{"formula": "ordered Cd0.875Hg0.125S0.875Se0.125", "sg": "R3m", "case": "neutral S self-interstitial, 48-site supercell, all Δμ = 0 relative to the elemental phases", "xc": "r2SCAN", "energy of formation [eV]": 1.33}
{"formula": "NiPdRh4Zn6", "sg": "I4/mmm", "xc": "optB88-vdW", "remark": "doubtful: it includes the strain energy of another functional's geometry", "enthalpy of mixing ΔH_mix from the P4/mmm end members Rh2PdZn3 and Rh2NiZn3 [meV atom⁻¹]": 9.444}
{"formula": "Mg2Rh9Zn", "sg": "P4/mmm", "case": "Ru incorporated on the Rh sublattice (site 1 of 4), site fraction 1/36", "xc": "r²SCAN+D3(BJ)", "mean density of states in a window of roughly ±0.4 eV centred on E_F [states/eV per atom]": 1.040}
{"formula": "CCl2Eu2N2", "sg": "C2/m", "case": "(100) facet, 9.4 Å slab", "xc": "PBEsol", "mean distance to the closest neighbouring atom [Å]": 2.005, "film thickness measured between the outermost atomic centers [Å]": 7.390, "minimum interatomic distance [Å]": 1.235}